Relaxed structures from a DFT study of H on Te's site in BiSbTe3 (P2/m)

They can include metastable forms and reference structures, such as a clean host or a free molecule. Learned potentials proposed many of the starting structures, and made any amorphous part.

A periodic cell (Bi10HSb10Te29, charge +1), relaxed in r2SCAN+rVV10:
50
Lattice="-7.5259 8.6777 0.0044 5.0161 4.3389 10.3884 2.5098 8.6777 -10.3928" pbc="T T T"
Sb 1.037 10.869 -8.497
Bi -2.619 13.028 -8.252
Te 0.06 8.705 -6.709
Te 0.061 12.985 -6.684
Te -3.832 15.26 -6.607
Te -1.196 6.528 -3.775
Te 2.433 8.743 -3.678
Te -1.217 10.849 -3.728
Te 2.438 12.994 -3.711
Te -5.11 13.052 -3.666
Te -1.229 15.21 -3.745
Sb 1.172 15.165 -2.077
Sb 1.212 6.49 -1.987
Bi -2.5 8.672 -2.02
Sb 1.239 10.829 -1.983
Bi -2.522 13.01 -2.014
Bi 5.015 12.967 -2.043
Sb -6.28 10.842 -1.95
Bi -2.566 17.351 -1.947
Te -0.005 4.379 -0.021
Te -0.002 8.684 0.028
Te -3.76 10.869 0.001
Te 3.746 10.861 0.027
Te 0.001 13.048 0.02
Te -3.729 15.24 -0.004
Te 0.019 17.354 0.021
Te -3.809 6.548 0.123
Te 3.795 15.237 0.092
Bi -4.959 8.592 1.91
Sb -1.237 10.847 2.02
Sb 6.248 10.863 2.014
Sb -1.288 15.189 1.988
Bi 2.46 4.239 2.119
Sb -1.209 6.501 2.054
Bi 2.478 8.634 2.067
Bi 2.402 13.008 2.102
H 1.766 2.765 3.097
Te -2.418 8.671 3.682
Te 5.092 8.682 3.698
Te -2.449 12.991 3.712
Te 1.204 6.459 3.841
Te 1.19 10.828 3.807
Te 1.154 15.178 3.825
Te 3.814 6.498 6.619
Te -0.089 8.696 6.708
Te -3.726 10.872 6.662
Te -0.087 13.048 6.732
Bi 2.561 8.628 8.262
Sb -1.333 10.859 8.404
Te -2.511 13.017 10.374

A periodic cell (Bi10HSb10Te29, charge -1), relaxed in r2SCAN+rVV10:
50
Lattice="-7.5259 8.6777 0.0044 5.0161 4.3389 10.3884 2.5098 8.6777 -10.3928" pbc="T T T"
Sb 1.619 10.59 -8.356
Bi -2.454 13.005 -8.334
Te 0.132 8.63 -6.716
Te 0.132 12.959 -6.713
Te -3.844 15.176 -6.636
Te 2.404 13 -3.757
Te -1.225 6.503 -3.726
Te 2.441 8.705 -3.703
Te -1.226 10.821 -3.743
Te -5.139 13.014 -3.673
Te -1.238 15.152 -3.745
Bi 4.948 12.971 -2.134
Sb 1.202 6.448 -2.013
Bi -2.559 8.685 -1.969
Sb -6.336 10.844 -1.975
Sb 1.235 10.782 -2.016
Bi -2.51 13 -2.011
Bi -2.516 17.254 -1.983
Sb 1.29 15.171 -1.913
Te 0.026 4.327 -0.026
Te -3.802 6.539 0.045
Te -0.009 8.689 0.002
Te -3.824 10.844 0.023
Te 3.747 10.83 0.007
Te -0.006 13.015 0
Te 7.464 12.966 -0.031
Te -3.749 15.174 0.002
Te 3.754 15.155 -0.028
Te 0.039 17.35 -0.032
Sb -1.23 15.179 1.925
Sb -1.339 6.481 2.036
Bi 2.463 8.649 2.013
Sb -1.3 10.788 1.963
Sb 6.241 10.759 2.04
Bi 2.51 13.005 2.017
Bi -5.389 8.834 2.078
Bi 2.465 4.238 2.479
Te -2.556 8.67 3.627
Te 5.076 8.623 3.694
Te 1.179 10.828 3.725
Te -2.344 13.041 3.72
Te 1.225 15.18 3.745
H 2.083 3.148 3.928
Te 1.163 6.55 3.862
Te 3.764 6.521 6.649
Te -3.742 10.822 6.603
Te -0.08 8.681 6.716
Te -0.078 13.041 6.687
Sb -1.295 10.791 8.271
Bi 2.534 8.716 8.494

A periodic cell (Bi10HSb10Te29, charge +1), relaxed in r2SCAN+rVV10 with forces of up to 0.18 eV/Å left:
50
Lattice="-7.5259 8.6777 0.0044 5.0161 4.3389 10.3884 2.5098 8.6777 -10.3928" pbc="T T T"
Sb 1.288 10.859 -8.419
Bi -2.502 13.021 -8.404
Te 0.116 8.681 -6.754
Te 0.109 13.01 -6.748
Te -3.787 15.264 -6.727
Te 3.716 10.865 -6.593
Te -1.19 10.875 -3.841
Te -5.126 13.149 -3.785
Te -1.224 6.569 -3.74
Te 2.408 8.707 -3.687
Te 2.436 13.047 -3.684
Te -1.248 15.132 -3.712
Sb -6.311 10.866 -2.241
Bi -2.456 8.686 -2.114
Bi -2.511 13.032 -2.08
Sb 1.209 10.848 -2.037
Bi 5.033 12.979 -2.029
Bi -2.546 17.365 -1.99
Sb 1.215 6.55 -1.944
Sb 1.242 15.137 -1.926
Te -7.475 8.713 -0.058
Te 0.025 4.354 -0.012
Te -3.762 6.549 -0.039
Te -0.027 8.721 -0.025
Te 3.745 10.885 -0.04
Te -0.063 12.988 0.009
Te -3.758 15.173 -0.004
Te 3.781 15.177 -0.013
Te 0.008 17.366 -0.027
H -3.128 10.887 1.125
Sb -1.255 6.487 1.885
Sb 6.276 10.919 1.877
Sb -1.481 10.847 1.99
Sb -1.248 15.218 1.957
Bi 2.52 4.343 2.06
Bi -5.02 8.737 2.088
Bi 2.494 8.764 2.071
Bi 2.427 12.989 2.13
Te 5.135 8.735 3.632
Te 1.249 6.473 3.698
Te -2.442 8.62 3.703
Te -2.439 13.035 3.704
Te 1.203 15.23 3.763
Te 1.32 10.841 3.88
Te 3.831 6.549 6.585
Te -3.735 10.822 6.606
Te -0.075 13.006 6.594
Te -0.091 8.624 6.712
Sb -1.285 10.839 8.333
Bi 2.469 8.68 8.438

A periodic cell (Bi10HSb10Te29, charge -1), relaxed in r2SCAN+rVV10 with forces of up to 0.20 eV/Å left:
50
Lattice="-7.5259 8.6777 0.0044 5.0161 4.3389 10.3884 2.5098 8.6777 -10.3928" pbc="T T T"
Bi -2.468 13.03 -8.461
Sb 1.263 10.857 -8.439
Te 0.088 8.703 -6.781
Te 0.092 13.017 -6.751
Te -3.774 15.278 -6.761
Te 3.718 10.866 -6.6
Te -1.254 10.868 -3.854
Te -1.188 6.532 -3.752
Te -5.13 13.126 -3.785
Te 2.404 8.728 -3.689
Te 2.377 13.026 -3.683
Te -1.246 15.112 -3.657
Bi -2.51 8.708 -2.162
Bi 5.09 13.065 -2.136
Sb 1.2 10.88 -2.01
Bi -2.795 12.725 -1.984
Sb 1.15 15.124 -1.976
Bi -2.519 17.316 -2.04
Sb 1.193 6.584 -1.917
Sb -5.698 10.994 -1.924
Te 0.044 4.351 -0.026
Te -3.767 6.568 -0.038
Te -7.466 8.749 -0.037
Te -0.042 8.697 -0.034
Te 3.706 10.873 -0.022
Te -0.095 13.012 -0.033
Te -3.757 15.157 -0.003
Te 3.798 15.187 -0.007
Te -0.005 17.385 -0.029
H -3.208 10.78 1.269
Sb 6.3 10.959 1.845
Sb -1.203 6.487 1.895
Bi -4.984 8.741 2.047
Bi 2.499 8.78 2.037
Sb -1.528 10.822 2.05
Bi 2.406 12.982 2.027
Sb -1.247 15.226 1.973
Bi 2.472 4.368 2.066
Te 5.135 8.74 3.621
Te 1.213 6.483 3.731
Te -2.424 8.605 3.739
Te -2.446 13.038 3.727
Te 1.216 15.236 3.728
Te 1.334 10.862 3.853
Te 3.739 6.506 6.553
Te -3.716 10.843 6.608
Te -0.068 13.091 6.632
Te -0.095 8.688 6.701
Bi 2.515 8.588 8.294
Sb -1.244 10.87 8.364

A periodic cell (Bi10HSb10Te29, charge +1), relaxed in r2SCAN+rVV10 with forces of up to 0.23 eV/Å left:
50
Lattice="-7.5259 8.6777 0.0044 5.0161 4.3389 10.3884 2.5098 8.6777 -10.3928" pbc="T T T"
H 2.281 8.191 -9.182
Bi -2.562 13.014 -8.452
Sb 1.273 10.862 -8.311
Te 0.107 12.983 -6.788
Te 0.082 8.711 -6.643
Te 3.729 10.87 -6.592
Te -3.77 15.16 -6.587
Te -1.222 6.502 -3.775
Te 2.4 8.661 -3.709
Te -1.16 10.861 -3.748
Te -5.159 12.941 -3.67
Te 2.442 13.072 -3.686
Te -1.215 15.148 -3.74
Sb -6.306 10.803 -2.167
Bi 4.962 13.014 -2.155
Bi -2.488 8.675 -2.055
Bi -2.54 17.355 -2.077
Sb 1.217 6.533 -1.958
Sb 1.27 10.853 -1.952
Bi -2.496 12.977 -2.002
Sb 1.188 15.248 -1.891
Te -3.816 6.534 -0.06
Te 0.001 8.673 -0.062
Te -0.018 4.329 -0.012
Te 3.747 6.505 -0.026
Te -3.832 10.824 -0.011
Te 3.834 10.873 -0.008
Te 0.016 12.998 -0.044
Te 3.76 15.185 -0.01
Te -0.021 17.421 -0.046
Sb -1.22 6.503 1.865
Bi 2.486 4.36 2.001
Bi 2.563 8.705 2.032
Sb -1.259 10.891 1.974
Sb 6.428 11.115 2.028
Bi 2.503 13.029 1.992
Bi -5.03 8.684 2.106
Sb -1.286 15.252 2.055
Te -2.482 8.671 3.634
Te 1.134 6.539 3.695
Te 5.029 8.538 3.737
Te 1.197 10.85 3.721
Te -2.427 12.989 3.663
Te 1.212 15.195 3.721
Te 3.72 6.533 6.532
Te -3.781 10.832 6.536
Te -0.055 13.047 6.576
Te -0.159 8.771 6.708
Sb -1.297 10.862 8.285
Bi 2.525 8.693 8.36

A periodic cell (Bi10HSb10Te29, charge -1), relaxed in r2SCAN+rVV10:
50
Lattice="-7.5259 8.6777 0.0044 5.0161 4.3389 10.3884 2.5098 8.6777 -10.3928" pbc="T T T"
Bi -2.528 12.976 -8.378
Sb 1.278 10.885 -8.235
Te 0.091 13.024 -6.694
Te 0.131 8.707 -6.582
Te 3.736 10.806 -6.581
Te -3.715 15.173 -6.497
Te -5.023 13.137 -3.758
Te -1.192 6.475 -3.744
Te -1.166 10.831 -3.706
Te -1.127 15.142 -3.654
Te 2.432 8.685 -3.634
Te 2.491 12.996 -3.594
Bi 5.052 13.007 -2.097
Sb 1.273 6.419 -2.037
Bi -2.467 8.666 -1.999
Sb -6.472 10.602 -2.022
Bi -2.59 12.942 -2.012
Bi -2.502 17.313 -2.013
Sb 1.303 10.841 -1.858
Sb 1.207 15.188 -1.798
Te 0.005 4.24 -0.014
Te -3.811 6.509 0.003
Te -0.012 8.656 0.011
Te -3.841 10.777 -0.004
Te 3.846 10.854 0.036
Te 0.048 13.009 -0.001
Te -3.763 15.152 0.023
Te -0.004 17.342 0.032
Te 3.81 15.179 0.077
Bi -5.615 8.583 1.882
Bi 2.493 4.314 2.022
Sb -1.251 6.573 1.986
Sb -1.329 10.744 1.999
Bi 2.481 12.977 2.031
Bi 2.581 8.693 2.064
Sb 6.644 11.314 2.067
Sb -1.288 15.203 2.079
Te -2.498 8.653 3.589
Te 1.18 6.505 3.725
Te 5.094 8.594 3.682
Te 1.217 10.826 3.746
Te -2.448 12.937 3.696
Te 1.206 15.166 3.78
Te 3.721 6.513 6.58
Te -3.751 10.806 6.603
Te -0.095 12.956 6.666
Te -0.116 8.723 6.751
Sb -1.248 10.796 8.331
Bi 2.497 8.695 8.438
H -2.362 13.6 9.191

A periodic cell (Bi10HSb10Te29, charge +1), relaxed in r2SCAN+rVV10 with forces of up to 0.20 eV/Å left:
50
Lattice="-7.5259 8.6777 0.0044 5.0161 4.3389 10.3884 2.5098 8.6777 -10.3928" pbc="T T T"
Sb 1.334 10.868 -8.374
Bi -2.474 13.001 -8.296
H 2.872 10.796 -7.442
Te 0.15 8.687 -6.707
Te 0.134 13.011 -6.674
Te -3.759 15.194 -6.639
Te -1.184 6.52 -3.811
Te -1.182 10.85 -3.773
Te -1.235 15.19 -3.826
Te 2.453 8.73 -3.692
Te -5.103 13.012 -3.677
Te 2.466 13.01 -3.714
Bi -2.449 8.69 -2.059
Bi -2.442 13.022 -2.086
Bi -2.429 17.367 -2.113
Sb 1.225 6.486 -2.033
Sb 1.302 10.845 -1.999
Sb -6.255 10.861 -1.95
Bi 5.004 13.016 -2.02
Sb 1.272 15.19 -1.983
Te 3.674 15.229 -0.108
Te 0.003 4.362 -0.049
Te -7.516 8.679 0.016
Te 0.028 8.676 -0.001
Te 3.788 10.842 0.003
Te -3.739 10.853 -0.029
Te 0.013 13.036 0.002
Te 0.009 17.311 0.02
Te -3.778 6.549 0.068
Te 3.763 6.485 0.074
Bi 2.636 4.492 1.908
Bi -4.926 8.571 1.888
Sb -1.152 6.529 2.045
Sb -1.193 10.875 1.999
Sb 6.34 10.866 2.027
Bi 2.556 13.053 1.995
Sb -1.156 15.239 2.019
Bi 2.538 8.75 2.065
Te -2.39 8.655 3.65
Te 5.139 8.685 3.709
Te -2.424 12.992 3.693
Te 1.276 6.516 3.772
Te 1.237 10.895 3.762
Te 1.255 15.179 3.794
Te 3.817 6.482 6.597
Te -3.71 10.86 6.636
Te -0.08 8.71 6.689
Te -0.101 13.023 6.708
Bi 2.574 8.627 8.24
Sb -1.247 10.865 8.378

A periodic cell (Bi10HSb10Te29, charge -1), relaxed in r2SCAN+rVV10 with forces of up to 0.22 eV/Å left:
50
Lattice="-7.5259 8.6777 0.0044 5.0161 4.3389 10.3884 2.5098 8.6777 -10.3928" pbc="T T T"
Bi -2.481 13.141 -8.373
Sb 1.216 10.855 -8.277
H 2.63 10.813 -7.211
Te 0.086 8.646 -6.695
Te 0.087 13.057 -6.682
Te -3.726 15.344 -6.682
Te -1.244 15.215 -3.851
Te -1.164 6.477 -3.787
Te -1.151 10.835 -3.813
Te 2.539 12.975 -3.763
Te 2.48 8.719 -3.721
Te -5.079 13.021 -3.731
Bi -2.439 8.634 -2.1
Sb 1.348 10.831 -2.06
Bi -2.417 13.049 -2.141
Sb 1.341 15.196 -2.069
Sb 1.282 6.445 -1.996
Sb -6.271 10.848 -2.038
Bi 5.099 13.006 -2.024
Bi -2.497 17.3 -2
Te -3.647 10.865 -0.081
Te 3.652 15.208 -0.122
Te 0.085 4.312 -0.039
Te -3.714 6.548 0.001
Te -7.429 8.703 0.013
Te 0.067 8.654 -0.034
Te 3.796 10.833 -0.017
Te 0.033 13.04 -0.04
Te -3.715 15.142 -0.021
Te 0.06 17.357 -0.046
Sb -1.105 10.862 1.943
Sb -1.179 15.213 1.919
Sb -1.144 6.495 1.951
Bi 2.563 8.583 2.016
Sb 6.386 10.894 1.987
Bi 2.521 13.041 1.985
Bi 2.629 3.971 2.094
Bi -4.883 9.124 2.096
Te -2.326 8.685 3.623
Te -2.335 12.978 3.62
Te 1.291 6.361 3.727
Te 5.169 8.664 3.651
Te 1.297 10.833 3.715
Te 1.254 15.212 3.696
Te 3.844 6.51 6.635
Te -0.038 8.716 6.684
Te -3.657 10.842 6.69
Te -0.036 13.019 6.676
Bi 2.519 8.708 8.431
Sb -1.235 10.874 8.423

A periodic cell (Bi10HSb10Te29, charge -1), relaxed in r2SCAN+rVV10 with forces of up to 0.27 eV/Å left:
50
Lattice="-7.5259 8.6777 0.0044 5.0161 4.3389 10.3884 2.5098 8.6777 -10.3928" pbc="T T T"
Bi -2.524 13.129 -8.33
Sb 1.174 10.849 -8.144
H 2.537 10.813 -7.015
Te 0.037 8.628 -6.622
Te 0.044 13.06 -6.609
Te -3.763 15.351 -6.639
Te -1.175 10.827 -3.772
Te -1.269 15.217 -3.804
Te -1.201 6.445 -3.745
Te 2.443 8.715 -3.682
Te -5.108 13.002 -3.692
Te 2.505 12.976 -3.712
Bi -2.459 8.62 -2.066
Bi -2.45 13.036 -2.1
Sb -6.303 10.831 -2.002
Sb 1.315 10.819 -2.016
Bi 5.07 13.008 -1.964
Sb 1.309 15.195 -2.023
Bi -2.537 17.289 -1.959
Sb 1.235 6.413 -1.941
Te -3.671 10.844 -0.061
Te 3.624 15.204 -0.065
Te 0.049 4.294 -0.003
Te 0.039 8.629 0.011
Te 3.77 10.815 0.031
Te -0.006 13.037 0.006
Te -3.753 15.119 0.029
Te 0.017 17.361 0.015
Te -3.734 6.548 0.052
Te -7.461 8.7 0.062
Sb -1.18 6.489 1.995
Sb -1.149 10.851 1.971
Sb 6.345 10.885 2.031
Bi 2.477 13.025 2.025
Sb -1.216 15.191 1.963
Bi 2.577 3.983 2.094
Bi 2.529 8.579 2.063
Bi -4.931 9.095 2.114
Te -2.364 8.682 3.659
Te 5.141 8.655 3.698
Te -2.386 12.955 3.657
Te 1.218 15.2 3.749
Te 1.264 6.34 3.765
Te 1.256 10.815 3.763
Te 3.808 6.496 6.671
Te -0.078 8.713 6.731
Te -3.678 10.843 6.743
Te -0.065 12.995 6.716
Bi 2.474 8.689 8.462
Sb -1.279 10.885 8.504

A periodic cell (Bi10HSb10Te29, charge -1), relaxed in r2SCAN+rVV10 with forces of up to 0.25 eV/Å left:
50
Lattice="-7.5259 8.6777 0.0044 5.0161 4.3389 10.3884 2.5098 8.6777 -10.3928" pbc="T T T"
Bi -2.497 13.151 -8.358
Sb 1.198 10.859 -8.303
H 2.632 10.82 -7.258
Te 0.077 8.654 -6.687
Te 0.072 13.054 -6.683
Te -3.745 15.348 -6.663
Te -1.19 6.485 -3.771
Te -1.176 10.838 -3.793
Te 2.523 12.977 -3.75
Te -1.274 15.221 -3.839
Te 2.457 8.721 -3.706
Te -5.097 13.024 -3.714
Bi -2.456 8.639 -2.081
Bi -2.435 13.056 -2.126
Sb 1.313 15.197 -2.064
Sb 1.26 6.455 -2
Sb -6.297 10.849 -2.027
Sb 1.326 10.838 -2.046
Bi 5.079 13.011 -2.012
Bi -2.514 17.302 -1.987
Te -3.669 10.87 -0.067
Te 3.627 15.211 -0.119
Te 0.065 4.314 -0.021
Te -3.734 6.553 0.013
Te -7.453 8.707 0.024
Te 0.049 8.662 -0.02
Te 3.779 10.834 -0.004
Te 0.015 13.041 -0.032
Te -3.735 15.148 -0.006
Te 0.044 17.359 -0.039
Sb -1.197 15.213 1.929
Sb -1.168 6.5 1.96
Bi 2.541 8.587 2.03
Sb -1.121 10.867 1.95
Sb 6.37 10.9 2
Bi 2.504 13.044 2.004
Bi 2.615 3.989 2.114
Bi -4.903 9.135 2.117
Te -2.349 8.693 3.635
Te -2.355 12.982 3.636
Te 1.269 6.369 3.743
Te 5.15 8.667 3.66
Te 1.279 10.836 3.729
Te 1.243 15.225 3.711
Te 3.818 6.52 6.653
Te -0.055 8.722 6.702
Te -3.682 10.848 6.706
Te -0.047 13.026 6.691
Bi 2.504 8.717 8.449
Sb -1.256 10.876 8.425

A periodic cell (Bi20HSb20Te59, charge +1), relaxed in r2SCAN+rVV10:
100
Lattice="10.0357 4.3389 -10.3972 -2.5098 13.0166 10.3928 12.5419 4.3389 10.384" pbc="T T T"
H 10.335 6.522 -7.461
Te 7.627 4.342 -6.706
Te 6.35 6.512 -3.781
Te 13.84 6.509 -3.783
Te 9.978 4.37 -3.714
Te 9.965 8.655 -3.704
Bi 5.038 4.327 -2.076
Bi 12.553 8.666 -2.061
Sb 8.782 6.505 -2.004
Sb 16.291 6.507 -2.017
Sb 8.791 10.857 -1.99
Te 3.768 2.17 -0.05
Te 7.515 4.34 -0.011
Te 11.287 6.509 -0.012
Te 7.508 8.671 -0.004
Te 15.047 8.681 -0.012
Te 11.283 10.867 -0.022
Te 7.524 13.003 -0.018
Te 11.274 15.21 0.037
Te 3.747 6.484 0.051
Bi 2.579 4.47 1.869
Bi 10.117 17.218 1.861
Bi 10.021 4.336 2.009
Sb 6.328 6.522 2.01
Sb 13.815 6.513 1.974
Bi 10.033 8.676 2
Bi 17.564 8.685 2.007
Sb 6.273 10.845 1.978
Sb 13.825 10.835 1.979
Sb 21.369 10.852 1.985
Bi 10.017 12.964 2.042
Bi 17.578 13.003 1.986
Sb 6.291 15.189 1.989
Sb 13.859 15.155 2.006
Bi 2.48 8.723 2.053
Te 5.071 4.343 3.647
Te 12.606 17.338 3.646
Te 1.177 6.491 3.716
Te 16.243 6.519 3.729
Te 5.08 8.687 3.692
Te 12.613 8.676 3.672
Te 16.246 10.846 3.726
Te 5.085 13.024 3.675
Te 12.621 13.006 3.682
Te 20.16 13.008 3.674
Te 8.723 15.2 3.712
Te 16.265 15.161 3.737
Te 8.73 6.513 3.754
Te 8.701 10.825 3.755
Te 3.785 6.481 6.552
Te 11.349 6.511 6.596
Te 3.835 10.847 6.597
Te 11.351 10.858 6.602
Te 3.835 15.188 6.602
Te 11.354 15.191 6.622
Te 18.885 15.205 6.595
Te 7.432 4.343 6.67
Te -0.093 8.679 6.694
Te 7.436 8.677 6.674
Te 14.975 8.68 6.668
Te 7.455 13.026 6.678
Te 14.975 13.01 6.692
Te 14.969 17.355 6.687
Bi 2.571 8.604 8.248
Bi 10.031 4.349 8.32
Bi 10.026 8.678 8.322
Bi 2.528 13.028 8.312
Bi 10.039 13.025 8.345
Bi 17.612 13.075 8.269
Bi 10.041 17.364 8.344
Sb 6.288 6.501 8.405
Sb 13.774 6.514 8.368
Sb 13.745 10.839 8.358
Sb -1.309 10.863 8.367
Sb 6.266 10.85 8.38
Sb 6.271 15.186 8.387
Sb 13.77 15.185 8.395
Bi 17.555 17.368 8.359
Te 8.676 6.506 10.267
Te 12.524 4.349 10.361
Te 4.995 8.691 10.371
Te 12.524 8.664 10.363
Te 8.765 10.842 10.359
Te 5.014 13.02 10.358
Te 12.537 13.012 10.374
Te 8.767 15.184 10.376
Te 16.3 15.166 10.379
Te 12.541 17.356 10.376
Te 16.291 19.525 10.351
Sb 11.302 10.847 12.36
Bi 7.517 13.015 12.392
Sb 3.783 15.179 12.355
Sb 11.292 15.194 12.367
Bi 15.044 17.369 12.391
Te 10.095 13.011 14.057
Te 6.191 15.177 14.125
Te 13.709 15.215 14.141
Te 10.096 17.354 14.064
Te 8.83 15.172 16.996
Te 12.456 17.35 17.06

A periodic cell (Bi20HSb20Te59, charge -1), relaxed in r2SCAN+rVV10:
100
Lattice="10.0357 4.3389 -10.3972 -2.5098 13.0166 10.3928 12.5419 4.3389 10.384" pbc="T T T"
H 10.022 6.511 -6.997
Te 7.53 4.314 -6.634
Te 6.33 6.539 -3.751
Te 9.991 4.393 -3.7
Te 13.843 6.525 -3.75
Te 9.946 8.654 -3.71
Bi 5.059 4.363 -2.079
Bi 12.548 8.736 -2.064
Sb 8.785 6.526 -1.99
Sb 16.301 6.519 -1.991
Sb 8.725 10.862 -2.036
Te 0.021 0.021 0.028
Te 3.839 2.156 -0.049
Te 7.533 4.335 -0.01
Te 3.746 6.439 0.013
Te 11.277 6.523 0.009
Te 7.514 8.684 0.018
Te 15.018 8.68 -0.004
Te 11.255 10.876 0.014
Te 7.511 13.023 0.018
Bi 10.047 4.353 2.004
Sb 6.274 6.495 1.972
Sb 13.803 6.5 1.982
Bi 10.003 8.7 2.039
Bi 17.52 8.679 1.999
Sb 6.275 10.846 2.012
Sb 13.77 10.849 1.972
Bi 17.509 13.005 1.992
Bi 10.014 13.12 2.045
Sb 6.335 15.224 2.017
Sb 13.789 15.191 1.959
Bi 2.562 3.894 2.131
Bi 2.489 8.559 2.061
Bi 10.085 17.774 2.123
Sb 21.259 10.843 2.226
Te 5.102 4.291 3.681
Te 1.196 6.34 3.744
Te 8.699 6.502 3.744
Te 16.229 6.509 3.745
Te 5.08 8.647 3.698
Te 12.598 8.688 3.685
Te 16.211 10.849 3.735
Te 5.094 13.025 3.7
Te 12.605 13.048 3.681
Te 20.059 13.04 3.742
Te 16.221 15.181 3.723
Te 8.733 15.339 3.74
Te 12.629 17.389 3.671
Te 8.711 10.888 3.755
Te 3.764 6.525 6.609
Te 11.365 6.488 6.644
Te 3.828 10.812 6.605
Te 3.847 15.178 6.61
Te 11.353 15.196 6.643
Te 7.468 4.325 6.72
Te -0.113 8.683 6.704
Te 7.47 8.668 6.701
Te 14.98 8.678 6.696
Te 11.364 10.83 6.654
Te 7.472 13.02 6.682
Te 14.964 13.006 6.726
Te 18.835 15.17 6.658
Te 14.968 17.346 6.713
Bi 2.554 12.958 8.303
Bi 10.063 4.335 8.416
Sb 6.26 6.514 8.395
Sb 13.788 6.492 8.386
Bi 10.073 8.648 8.399
Bi 2.447 8.708 8.39
Sb 6.29 10.835 8.388
Bi 10.05 13.004 8.355
Sb 6.279 15.186 8.375
Sb 13.784 15.165 8.394
Bi 17.555 17.34 8.376
Bi 10.055 17.381 8.374
Sb 13.77 10.79 8.462
Sb -1.283 10.876 8.456
Bi 17.499 12.961 8.451
Te 8.66 6.505 10.312
Te 12.568 8.635 10.404
Te 4.989 8.682 10.371
Te 8.767 10.832 10.364
Te 1.238 10.893 10.39
Te 5.035 13.022 10.358
Te 12.534 12.987 10.408
Te 8.777 15.182 10.384
Te 16.279 15.158 10.42
Te 12.536 17.355 10.415
Te 16.284 19.517 10.395
Sb 11.361 10.791 12.399
Bi 7.545 12.995 12.404
Sb 3.868 15.185 12.392
Sb 11.305 15.16 12.393
Bi 15.042 17.334 12.439
Te 10.11 12.985 14.077
Te 13.729 15.139 14.14
Te 6.242 15.173 14.146
Te 10.1 17.345 14.082
Te 8.833 15.179 17.061
Te 12.469 17.336 17.082

A periodic cell (Bi10HSb10Te29, charge +1), relaxed in r2SCAN+rVV10:
50
Lattice="-7.5259 8.6777 0.0044 5.0161 4.3389 10.3884 2.5098 8.6777 -10.3928" pbc="T T T"
Te -5.004 17.333 -10.379
Sb 1.067 10.86 -8.52
Bi -2.567 13.144 -8.291
Te 0.069 8.715 -6.708
Te 0.069 13.009 -6.727
Te -3.84 15.282 -6.561
Te -1.2 6.516 -3.782
Te -1.226 15.193 -3.763
Te 2.448 8.749 -3.68
Te -1.193 10.854 -3.734
Te -5.105 13.01 -3.681
Te 2.456 12.994 -3.708
Bi 5.042 13.016 -2.054
Sb 1.182 15.173 -2.094
Sb 1.192 6.484 -2.01
Bi -2.49 8.661 -2.013
Sb -6.315 10.824 -1.992
Sb 1.266 10.84 -1.969
Bi -2.513 12.977 -2.032
Bi -2.497 17.425 -2.034
Te 0.004 4.355 -0.069
Te -3.749 6.455 -0.056
Te 0.019 8.674 0
Te -3.751 10.842 0.001
Te 3.769 10.841 0.03
Te 0.007 13.055 0.027
Te 0.002 17.315 0.045
Te 3.732 6.466 0.112
Te 3.8 15.216 0.081
Bi 2.594 4.453 1.946
Sb -1.236 6.544 2.002
Sb -1.26 10.87 1.994
Sb 6.265 10.88 2.04
Sb -1.201 15.236 2.043
Bi 2.498 8.734 2.083
Bi -5.082 8.801 2.074
Bi 2.419 13.019 2.091
H -5.851 10.267 3.002
Te -2.431 8.684 3.671
Te 5.109 8.684 3.735
Te -2.441 12.972 3.704
Te 1.216 6.495 3.758
Te 1.181 10.854 3.81
Te 1.217 15.22 3.806
Te 3.821 6.469 6.603
Te -0.093 8.685 6.69
Te -3.733 10.836 6.661
Te -0.092 12.986 6.71
Bi 2.514 8.694 8.341
Sb -1.224 10.844 8.431

A periodic cell (Bi10HSb10Te29, charge +1), relaxed in r2SCAN+rVV10 with forces of up to 0.11 eV/Å left:
50
Lattice="-7.5259 8.6777 0.0044 5.0161 4.3389 10.3884 2.5098 8.6777 -10.3928" pbc="T T T"
Sb 1.112 10.835 -8.542
Bi -2.539 13.125 -8.304
Te 0.087 8.704 -6.72
Te 0.094 13.002 -6.735
Te -3.835 15.26 -6.576
Te -1.188 6.519 -3.787
Te -1.2 15.183 -3.765
Te 2.464 8.743 -3.697
Te -1.18 10.849 -3.744
Te -5.1 13.007 -3.684
Te 2.458 12.981 -3.733
Bi 5.028 13.009 -2.082
Sb 1.194 15.156 -2.077
Bi -2.473 17.419 -2.056
Sb 1.202 6.486 -2.024
Bi -2.482 8.663 -2.02
Sb -6.313 10.818 -2
Sb 1.271 10.825 -1.975
Bi -2.505 12.966 -2.036
Te 0.01 4.358 -0.069
Te -3.746 6.466 -0.061
Te 0.024 8.678 -0.01
Te -3.752 10.839 -0.005
Te 3.781 10.835 0.014
Te 0.02 13.051 0.008
Te 0.015 17.308 0.025
Te 0.003 21.664 -0.007
Te 3.747 6.467 0.099
Te 3.829 15.208 0.071
Bi 2.595 4.465 1.931
Sb -1.243 6.547 2.006
Bi -5.149 8.788 2.046
Sb -1.273 10.851 1.994
Sb 6.264 10.856 2.034
Sb -1.185 15.223 2.031
Bi 2.496 8.734 2.069
Bi 2.438 13.009 2.072
H 1.441 1.511 2.913
Te -2.453 8.693 3.664
Te 5.115 8.674 3.722
Te -2.436 12.977 3.696
Te 1.22 6.502 3.751
Te 1.186 10.852 3.795
Te 1.233 15.209 3.794
Te 3.823 6.473 6.597
Te -3.731 10.835 6.63
Te -0.079 8.68 6.681
Te -0.081 12.991 6.7
Bi 2.524 8.699 8.34
Sb -1.213 10.827 8.398
